Computed values

V2CuAl (space group P4/mmm), neutral aluminum on the copper site, 32-atom cell, μi = μi(pure element)
functional: PET-OMAD-S (machine-learned potential)
E_form: -0.21 eV

Sc3PdAg3O8 (space group C2/m), neutral scandium vacancy (site 2 of 2), 30-atom cell, μi = μi(pure element)
functional: r²SCAN
E_form: 12.78 eV